PBEsol on HSE06 geometries predicts that a V_Si-Al_Si pair in diamond cubic Si (charge 0, spin 1/2, about C2h symmetry, nucleus: Si with 4 Si at 2.35 to 2.36 Å, 3.96 Å from the atom with the most spin, mean of 4 alike) (remark: sensitive to the k-mesh; the isotropic part lacks core polarization) has a ²⁹Si isotropic hyperfine coupling constant of -6.00 MHz and an A_dip(²⁹Si) (A∥ = A_iso + 2A_dip) of -2.75 MHz.